Calculations on a bilayer of MoSiGeN4 (N-Si-N-Mo-N-Ge-N from the bottom) on MoSiGeN4 (N-Ge-N-Mo-N-Si-N from the bottom) with its upper layer shifted 1/6 of the cell's long diagonal from AbBcBbA AcCbCcA stacking (sites lettered from the bottom, anions in capitals, AbBcBbA BaAcAaB is at 1/3) with r2SCAN+rVV10 (remark: not checked against measurements) yield an energy above the AbBcBbA BaAcAaB stacking of 61.12 meV per unit cell and an interlayer spacing d (between the facing atomic planes) of 3.220 Å.
Calculations on a bilayer of WSiGeN4 (N-Si-N-W-N-Ge-N from the bottom) on MoSi2N4 with its upper layer shifted 5/12 of the cell's long diagonal from AbBcBbA AcCbCcA stacking (sites lettered from the bottom, anions in capitals, strained to a common lattice, AbBcBbA BaAcAaB is at 1/3) with r2SCAN+rVV10 (remark: not checked against measurements) yield an energy above the AbBcBbA BaAcAaB stacking of 15.59 meV per unit cell, an interlayer spacing d (between the facing atomic planes) of 2.964 Å and an electrostatic potential jump from the vacuum below to the vacuum above of -556.1 mV.